First-principles data

With HSE, we obtain for interstitial H near the interface of Al2O3 on As-terminated In0.5Ga0.5As(001) (9.2 Å into the In0.5Ga0.5As from interface 1, the upper As-terminated (001) face of In0.5Ga0.5As against Al2O3, bonded to 1 As + 1 In at charge +1, bonded to 1 Ga at charge -1) (remark: one site in one model; shallow levels aren't counted) a stable charge state q for E_F anywhere in the In0.5Ga0.5As band gap of 1 e.